Computed values

| Compound | Symmetry | Case | Functional | Highest phonon energy ħω_max [meV] |
|---|---|---|---|---|
| tetragonal Pt4Si | #129 | - | PBEsol with spin–orbit coupling | 52 |
| hexagonal ordered Sc1.5In0.5N | #194 | - | DFT (r2SCAN) | 69 |
| B32 LiGa | - | - | DFT (r2SCAN) | 51 |
| monoclinic Sc6As5S | #12 | - | DFT (r2SCAN) | 36 |
| cubic ordered ZnSe0.875S0.125 | #216 | hole-type charge carriers | PBEsol on HSE06 bands with spin–orbit coupling | 36 |
| hexagonal BaPtSb | #187 | - | DFT (r2SCAN) | 22 |
| LaFeCoC2 | I-4m2 | - | DFT (r2SCAN) | 80 |
| monoclinic Zr4C3 | #12 | - | DFT (r2SCAN) | 76 |
| NiIn2 | Fm-3m | - | DFT (r2SCAN) | 24 |
| tetragonal HfCo2Si2 | #139 | - | DFT (r2SCAN) | 66 |
| SrPt5 | P6/mmm | - | DFT (r2SCAN) | 29 |
| tetragonal Rh5Zn4Ga | #123 | - | DFT (r2SCAN) | 32 |
| orthorhombic TiCuSi | #62 | - | DFT (r2SCAN) | 50 |
| Ho3Pd4Ge4 | Immm | - | DFT (r2SCAN) | 28 |
| Al4Sb3As | P-43m | electrons | PBEsol on HSE06 bands with spin–orbit coupling | 43 |
| tetragonal Zr3As | #86 | - | DFT-PBEsol | 32 |
| CaLa4Te5 | I4/mmm | - | PBEsol with spin–orbit coupling | 22 |
| hexagonal Ca2CuAl3 | #194 | - | DFT (r2SCAN) | 42 |
| hexagonal YRhSn | #189 | - | PBEsol with spin–orbit coupling | 26 |
| InGaN2 | Pmc21 | electrons | PBEsol on HSE06 bands | 85 |
| Tb3SiBr3 | I4132 | - | DFT (r2SCAN) | 44 |
| cubic ordered Ga0.25Al0.75Sb | #215 | hole-type charge carriers | PBEsol on HSE06 bands with spin–orbit coupling | 41 |
| CaPd5Si2 | Immm | - | DFT (r2SCAN) | 49 |
| NaIn | Fd-3m | - | DFT (r2SCAN) | 24 |
| orthorhombic Cu3Al | #59 | - | DFT (r2SCAN) | 39 |
| Mg2Zr3Pd3 | P63/mcm | - | DFT (r2SCAN) | 50 |
| tetragonal HfNiAu | #107 | - | PBEsol with spin–orbit coupling | 24 |
| SrSi6 | Cmcm | - | DFT (r2SCAN) | 54 |
| tetragonal Cu7Ag | #123 | - | DFT (r2SCAN) | 31 |
| A15 Nb3Te | - | - | DFT (r2SCAN) | 33 |
| cubic MgPdAgIn | #216 | - | DFT (r2SCAN) | 30 |
| VSiAs | P4/nmm | - | DFT (r2SCAN) | 67 |